Simulation summary

Task: estimate the DD-PBE0 on HSE06 geometries result for a defect pair of substitutional aluminum and an iron interstitial in Si (charge +1, spin 2, about Cs symmetry, nucleus: Si with 3 Si at 2.35 to 2.40 Å, 1 Al at 2.51 Å and 1 Fe at 2.61 Å, 2.61 Å from the atom with the most spin, mean of 2 alike).
Answer: net spin on the atom (in its Voronoi cell) 0.098 electrons

Q: What does r2SCAN on HSE06 geometries give for a defect pair of a substitutional chlorine impurity at the carbon site and a vacant silicon site in 4H-SiC (4H polytype, charge +1, spin 1, on the hexagonal site of Si and the quasi-cubic site of C, about Cs symmetry, nucleus: Si with 4 C at 1.83 to 1.91 Å, 3.18 Å from the atom with the most spin, mean of 2 alike)?
A: The net spin on the atom (in its Voronoi cell) is 0.001 electrons.